DFT results

Crystal & Space group & System & observed & Functional & Result \\
\hline
YPdP & P6₃/mmc, hexagonal & +3% biaxial strain in the (0001) plane, other dimensions held & - & LDA & energy relative to the unstrained cell 34.74 meV/atom; mean in-plane stress, positive in tension 9.807 GPa \\
CuAu-ordered GaAlN₂ & - & at 12 GPa & - & r2SCAN & mean electron effective mass 0.31 m_e \\
WIr₅Al₄ & P4/mmm, tetragonal & - & - & LDA & density of states within about 0.2 eV of the Fermi level 0.286 states/eV per atom \\
W₃NbC₄ & P-6m2, hexagonal & - & - & PBEsol & calculated band gap 0.00 eV \\
SrMg₃SnN₄ & Cm, monoclinic & +2.25% biaxial strain in the (001) plane & - & HSE06 & lowest optical phonon at the zone centre (negative if imaginary) 60.43 cm⁻¹ \\
Ba₄Sc₄As₃P & I4mm, tetragonal & - & - & PBEsol & formation energy -0.97 eV/atom \\
MgNi₂In & P4/mmm, tetragonal & - & - & PBEsol & density of states within about 0.2 eV of the Fermi level 0.593 states/eV per atom; mean Fermi velocity 4.931 10⁵ m/s; shear modulus (Hill average) 43.20 GPa; Young's modulus (Hill average) 115.8 GPa; elastic constant C11 202.9 GPa; elastic constant C12 44.15 GPa \\
Ta2N & P-31m & - & a = 5.285, c = 4.919 Å (β); Ta2N (hexagonal, P63/mmc): density = 15600 kg/m³, or 15.6 g/cm³ & r2SCAN & lattice constant a 5.290 Å; lattice constant c 4.932 Å; density 15.66 g/cm³; mean distance to the nearest neighbour 2.146 Å; mean distance from Ta to its 3 nearest neighbours 2.155 Å \\
Hf₃SnO₈ & P-43m, cubic & - & - & DD-RSH-CAM & calculated smallest direct gap 6.799 eV \\
PbCd₃TeSSe₂ & Cm, monoclinic & - & - & MACE-MPA-0 (machine-learned potential) & lowest optical phonon at the zone centre (negative if imaginary) 36.04 cm⁻¹ \\
AgBiO₂ & P2₁/m, monoclinic & - & - & r2SCAN & static dielectric constant 21.9 \\
ZrSi₃C₄ & R3m, rhombohedral & - & - & mBEEF & mean electron effective mass 0.60 m_e \\